DFT results

Si (Fd-3m) with Mn on 0.781% of the Si sites (3.9×10²⁰ cm⁻³), periodic array of neutral dopants, at the undoped r2SCAN lattice / DFT-r2SCAN (remark: not checked against measurements) / computed ΔE_g from dopant-induced strain only: 0.002 eV